DFT results

When Al6NiPtRh4 (space group #123) is calculated with PET-OMat-S (machine-learned potential), the formation energy from the elements is -0.97 eV atom⁻¹.

We ran GLLB-SC on BeLi2Se4Sn (space group #82) (at 1.5 gigapascals) and found that its harmonic mean of the directional hole effective masses is 0.644 mₑ.

When ordered MoS1.75Te0.25 (space group #156) is calculated with LDA (remark: doubtful: it includes the strain energy of another functional's geometry), the formation energy from the elements is -0.92 eV atom⁻¹.

We ran PBEsol on AgAuEu (space group #12) and found that its V/N is 22.6 Å³ per atom.

When CuNi2Pb (space group #59) is calculated with r2SCAN, the formation energy from the elements is 0.16 eV atom⁻¹.

When AsB2N (space group #156) (lattice parameters set to B2NP values) is calculated with LDA, the DOS near E_F (about ±0.4 eV) is 0.294 states/eV per atom.

When BrCaPSr (space group #160) is calculated with HSE06, the theoretical min. direct gap is 2.591 eV.

When Ga2MgMnRu4 (space group #71) is calculated with PBEsol, the DOS near E_F (about ±0.4 eV) is 0.847 states/eV per atom, the spin polarization near E_F is 12.58 %, the maximum spin magnetic moment on a single atom is 2.513 μB and the energy relative to the P4/mmm ordering with 100% unlike pairs is 0.613 meV/atom.

We ran MACE-MPA-0 (machine-learned potential) on CIn2Ti6 (space group #225) and found that its Hill shear modulus is 46.24 GPa, its polycrystalline Young's modulus (Hill) is 121.6 GPa, its stiffness matrix element C11 is 133.4 GPa, its stiffness matrix element C12 is 97.36 GPa, its stiffness matrix element C44 is 85.09 GPa and its Hill-averaged Poisson ratio is 0.315.

When C2H6Cl5SeTa (space group #36) (at 0.5 gigapascals) is calculated with HSE06+D3, the theoretical bandgap is 3.28 eV.

When CuDyPb (space group #186) is calculated with PBEsol, the formation energy from the elements is -0.41 eV atom⁻¹.

When TlRbK2Cl4 (space group P2/m) is calculated with AM05, the formation energy from the elements is -1.82 eV atom⁻¹.

When Co6GeV (space group #123) is calculated with PBEsol+DMFT, the largest persistent d-electron local moment in the paramagnet is 0.901 μB, the largest instantaneous d-shell moment m_inst is 1.847 μB and the quasiparticle mass enhancement factor m*/m_b is 1.821.

We ran PBEsol+DMFT on LaNiGa3 (space group I4mm) (-0.75% uniaxial strain along [001]) and found that its largest persistent d-electron local moment in the paramagnet is 0.039 μB, its largest instantaneous d-shell moment m_inst is 0.983 μB and its quasiparticle mass enhancement factor m*/m_b is 1.088.

We ran HSE06 on LaY4 (space group #166) and found that its B_0 is 34 GPa.

We ran HSEsol on AgLa4Mg3 (space group #123) and found that its DOS near E_F (about ±0.2 eV) is 0.723 states/eV per atom.